DFT results

Task: estimate the PET-OMat-S (machine-learned potential) result for orthorhombic MnNiGe (uniaxially strained by +3.6% along [010], zero transverse strain).
Answer: energy relative to the unstrained cell 8.153 meV/atom and uniaxial stress, positive in tension 5.231 GPa

Task: estimate the PET-MAD-S 1.6 (machine-learned potential) result for PbSi4C5 [R3m] (-1.2% isotropic strain within the (0001) plane).
Answer: energy relative to the unstrained cell 4.765 meV/atom and mean in-plane stress, positive in tension -5.591 GPa

Q: What does PET-OMAD-S+D3(BJ) (machine-learned potential) give for ordered InSe0.5S0.5 [P-3m1]?
A: The volume is 26.1 Å³ per atom.

Task: estimate the PBEsol result for MgCo6Si6 [P6/mmm] (lattice parameters set to MgCo6Ge6 values).
Answer: mean distance to the nearest neighbour 2.406 Å and mean distance from the Si site to its first shell of neighbours 2.462 Å

Q: What does PBE give for ordered Ta0.5Nb0.5C [P-6m2]?
A: The volume is 13.3 Å³ per atom.

Task: estimate the r2SCAN+rVV10 result for MgLaLuO4 [I4mm].
Answer: hole mass (harmonic mean over directions) 2.476 m_e

Task: estimate the PBE result for La2Ni5Cu5 [Pmmm].
Answer: volume 15.0 Å³ per atom

Q: What does LDA give for gold(I) chloride (AuCl) [I4/mmm]?
A: The volume is 19.7 Å³ per atom.